{"compound": "NbBS", "space_group": "R-3m, No. 166", "method": "r2SCAN+D3(BJ)", "lowest zone-centre optic mode frequency (negative when imaginary) [cm⁻¹]": 138.7}
{"compound": "Sr2FeO3", "space_group": "Immm, No. 71", "method": "GGA-PBEsol", "lowest zone-centre optic mode frequency (negative when imaginary) [cm⁻¹]": 121.0}
{"compound": "In3Al4P7", "space_group": "R3m, No. 160", "method": "HSE", "lowest zone-centre optic mode frequency (negative when imaginary) [cm⁻¹]": 39.53}
{"compound": "La6LuScO2", "space_group": "Fm-3m", "system": "-0.5% biaxial strain in the (001) plane", "method": "MACE-MPA-0 (machine-learned potential)", "lowest zone-centre optic mode frequency (negative when imaginary) [cm⁻¹]": -28.12}
{"compound": "RuAu3", "space_group": "Cmmm, No. 65", "system": "on the lattice of RuRh3", "method": "HSE", "lowest zone-centre optic mode frequency (negative when imaginary) [cm⁻¹]": 96.71}
{"compound": "Ir2CuAl", "space_group": "P4mm, No. 99", "method": "HSE", "lowest zone-centre optic mode frequency (negative when imaginary) [cm⁻¹]": 103.6}
{"compound": "Al3RhGa2", "space_group": "Immm, No. 71", "method": "HSE", "lowest zone-centre optic mode frequency (negative when imaginary) [cm⁻¹]": 60.73}
{"compound": "zirconium diphosphide", "space_group": "P6/mmm, No. 191", "method": "LDA", "lowest zone-centre optic mode frequency (negative when imaginary) [cm⁻¹]": 117.9}
{"compound": "tin dioxide", "space_group": "Ibam, No. 72", "system": "at 6 GPa", "method": "HSE06+D3", "lowest zone-centre optic mode frequency (negative when imaginary) [cm⁻¹]": 101.2}
{"compound": "Nb3Ir", "space_group": "Pm-3n, No. 223", "system": "+1% biaxial strain in the (001) plane", "method": "GGA-PBEsol", "lowest zone-centre optic mode frequency (negative when imaginary) [cm⁻¹]": 106.3}
{"compound": "Sr5CaAg4Zn2", "space_group": "C2/m, No. 12", "method": "GGA-PBEsol", "lowest zone-centre optic mode frequency (negative when imaginary) [cm⁻¹]": 31.85}
{"compound": "PbHgSe2", "space_group": "R3m, No. 160", "method": "LDA", "lowest zone-centre optic mode frequency (negative when imaginary) [cm⁻¹]": 17.36}
{"compound": "Al4GeO8", "space_group": "C2/m, No. 12", "method": "MACE-MPA-0 (machine-learned potential)", "lowest zone-centre optic mode frequency (negative when imaginary) [cm⁻¹]": 156.9}
{"compound": "L12 Pt3In", "space_group": "Pm-3m, No. 221", "system": "+2.4% uniaxial strain along [001]", "method": "PET-OMat-S (machine-learned potential)", "lowest zone-centre optic mode frequency (negative when imaginary) [cm⁻¹]": 88.73}
{"compound": "VWGe4", "space_group": "C2/m, No. 12", "method": "HSE", "lowest zone-centre optic mode frequency (negative when imaginary) [cm⁻¹]": 144.0}
{"compound": "Al4As3Sb", "space_group": "Pmm2, No. 25", "system": "at 4.5 GPa", "method": "GGA-PBEsol", "lowest zone-centre optic mode frequency (negative when imaginary) [cm⁻¹]": 56.28, "direction-averaged lattice contribution to the thermal conductivity at room temperature [W/(m·K)]": 29.26, "mean phonon thermal conductivity κph at room temperature, excluding phonon-isotope scattering [W/(m·K)]": 29.56}